Simulation summary

r2SCAN+rVV10 predicts that the reaction O-H* + MoOCl4 → O-MoOCl3* + HCl on hydroxylated rutile SnO2(110), with 4.7 terminal OH and 4.7 bridging OH per nm² (1.29 nm² cell) (remark: other bonds change too; sensitive to the slab's thickness; the saddle covers only an earlier part of the step; the saddle covers only part of the step; the saddle may be that of another motion) has a H-Cl distance at the transition state (a bond that the reaction forms) of 1.91 Å, a Mo-O distance at the transition state (a bond that the reaction forms) of 1.78 Å, a O-H distance at the transition state (a bond that the reaction breaks) of 1.02 Å, a Mo-Cl distance at the transition state (a bond that the reaction breaks) of 4.05 Å, a lower bound on the transition state's imaginary frequency of 41 cm-1 and a zero-point correction to the transition-state energy (relative to the separated reactants) of -0.08 eV.